Simulation summary

Compound  Case  Theory  Remark  ¹⁷O C_Q [MHz]
low-density a-InGaZnO₄ (ρ = 4.75 g/cm³)  O atom (bonded to 1 In, 1 Ga and 1 Zn; to 1 Ga and 2 Zn without the defect; 3.01 Å from the defect) at interstitial H (charge -1; as H on metal; nearest metals Zn at 1.6 Å, Zn at 1.7 Å, Ga at 3.7 Å, In at 3.8 Å and Zn at 3.9 Å)  LAK on r2SCAN geometries  such values missed their lab check; a learned potential made the glass; usually not the lowest form at this charge; includes a lasting rearrangement of the glass; the sign means little, as η is near 1  -3.85
amorphous In-Ga-Zn oxide (In:Ga:Zn = 1:3:2)  O atom (bonded to 1 In, 1 Ga and 1 Zn; 3.28 Å from the defect) at an O vacancy holding two H (charge +2; as one H on metal and a hydroxyl; the missing O was bonded to 2 Ga and 1 Zn; nearest metals Ga at 1.9 Å, Ga at 2.0 Å, Zn at 2.9 Å, Ga at 3.3 Å and Ga at 3.3 Å)  LAK on r2SCAN geometries  such values missed their lab check; a learned potential made the glass  4.61